Computed values

mullite-type Al₅O₆(BO₃) by HSE06 => net magnetization 0.0 Bohr magnetons per atom
Ir1 K1 S2 (R3̄m) by r2SCAN+rVV10 => net magnetization 0.0 Bohr magnetons per atom
Ge1 N4 Sr4 (P2₁/c) by r2SCAN => net magnetization 0.0 Bohr magnetons per atom
Al3 Fe3 Mn2 (Immm) by r2SCAN => net magnetization 0.0 Bohr magnetons per atom
Al2 Ge2 Tb1 (P3̄m1) by vdW-DF-cx (remark: 4f moments left out) => net magnetization 0.0 Bohr magnetons per atom
Ti3O3N2 (Cmcm) by HSE06 => net magnetization 0.0 Bohr magnetons per atom
Ga2 S1 Se1 (Pnma) by r2SCAN+rVV10 => net magnetization 0.0 Bohr magnetons per atom
Ga1 O3 Tb1 (Pnma) by r2SCAN (remark: 4f moments left out) => net magnetization 0.0 Bohr magnetons per atom
BaCu3Ga2 (Cmmm) by r2SCAN => net magnetization 0.0 Bohr magnetons per atom
Ac4 Ge1 Se3 (I4/mmm) by r2SCAN => net magnetization 0.0 Bohr magnetons per atom
Ga9 Ru3 Y2 (Cmcm) by r2SCAN => net magnetization 0.0 Bohr magnetons per atom
Ag2 As1 Rb1 S4 (I4̄2m) by HSE06 => net magnetization 0.0 Bohr magnetons per atom
Ba1 O6 Sr1 Zr2 (I4mm) by r2SCAN+rVV10 => net magnetization 0.0 Bohr magnetons per atom
Al4 Dy3 (Immm) by r2SCAN (remark: 4f moments left out; the magnetic order is undecided) => net magnetization 0.1 Bohr magnetons per atom
Sc3 Se2 Si1 (C2/c) by r2SCAN => net magnetization 0.0 Bohr magnetons per atom
Al3 Cu1 P2 Se2 (P4̄m2) by r2SCAN => net magnetization 0.0 Bohr magnetons per atom
Bi4 O19 Ru6 (P1) by r2SCAN => net magnetization 0.0 Bohr magnetons per atom
Cs5 Ga3 Se7 (C2/m) by r2SCAN+rVV10 => net magnetization 0.0 Bohr magnetons per atom
YZr2Sn (Cmcm) by r2SCAN+rVV10 => net magnetization 0.0 Bohr magnetons per atom
P1 Ti3 (P4₂/n) by r2SCAN => net magnetization 0.0 Bohr magnetons per atom
Mg1 Pd2 Y2 (P4/mbm) by r2SCAN => net magnetization 0.0 Bohr magnetons per atom
O4 Si1 Sn1 (I4̄) by r2SCAN => net magnetization 0.0 Bohr magnetons per atom
Ho3 S2 Si1 (Immm) by r2SCAN (remark: 4f moments left out) => net magnetization 0.0 Bohr magnetons per atom
Ge1 Mn5 (Cmmm) by r2SCAN (remark: the magnetic order is undecided) => net magnetization 0.4 Bohr magnetons per atom